Calculated properties

At the DFT (PBEsol) level, Ca5 Se4 Te1 in Immm (under 1.5 GPa) shows a static permittivity of 12.

According to r2SCAN meta-GGA, Cs2 F4 O2 Os1 in C2/m ([001] axis strained by +2.4%, remaining dimensions unchanged) has a static permittivity of 8.

At the r2SCAN meta-GGA level, Cu2 S1 Se3 Si1 Sr1 in P1 shows a static permittivity of 12.

According to r2SCAN meta-GGA, Cd1 Ge1 Na2 S3 Se1 in Cm has a static permittivity of 15.

At the r2SCAN meta-GGA level, InAl3P4 in P3m1 (+2.25% shear strain between [0001] and [1-100]) shows a static permittivity of 10.

At the r2SCAN+D4 level, Cd1 S1 in P42/mnm (uniaxial strain ∥ [110]: -3.6%) shows a static permittivity of 8. When unstrained Cd1 S1 (wurtzite, P63mc) is measured, the static permittivity is 10 (300 K).

At the DFT (PBEsol) level, Nb5 O12 Ta1 Zr2 in P1 (remark: doubtful) shows a static permittivity of 15.

According to DFT (PBEsol), CsKNa2S2 in P4mm has a static permittivity of 10.

According to r2SCAN meta-GGA, CsNa2F3 in Immm has a static permittivity of 6.

At the DFT (PBEsol) level, Mg4ZnS5 in R3m shows a static permittivity of 7.

According to DFT (PBEsol), irarsite (IrAsS) in P213 has a static permittivity of 19.

According to DFT (PBEsol), Cs1 O8 P2 Rb2 Sc1 in P-3m1 has a static permittivity of 11.

According to r2SCAN meta-GGA, BaCaO2 in P63/mmc has a static permittivity of 18.

According to DFT (PBEsol), Rb2LiIrBr6 in P-3m1 (+1.2% biaxial strain in the (11-20) plane) has a static permittivity of 8.

At the r2SCAN meta-GGA level, Mg2 S1 Se3 Zn2 in P3m1 (uniaxial strain ∥ [11-20]: -1%) shows a static permittivity of 8.

At the DFT (PBEsol) level, Ge1 Hf1 O4 in I41/a (uniaxial strain ∥ [100]: +1.2%) shows a static permittivity of 18.

According to r2SCAN meta-GGA, K2 Pb1 S1 Te1 in P21/m (shear strain of +2.4% between the [100] and [010] directions) has a static permittivity of 9.

According to r2SCAN meta-GGA, Ca3 Cl3 P1 in Cmmm has a static permittivity of 9.

According to DFT (PBEsol), O2 S1 Se5 Si4 in C2 has a static permittivity of 8.

According to DFT (PBEsol), Ba3SrSSe3 in Pmmm has a static permittivity of 14.

At the N12 level, Mg2CdZnO4 in R-3m shows a static permittivity of 17.

At the DFT (PBEsol) level, Mg1 S1 Se1 Zn1 in R3m (under 1.5 GPa) shows a static permittivity of 8.

According to DFT (PBEsol), Ag1 F6 Pt1 Rb1 in P312 has a static permittivity of 6.

According to r2SCAN+D3(BJ)-ATM, AgAlSe2 in P63/mmc has a static permittivity of 10.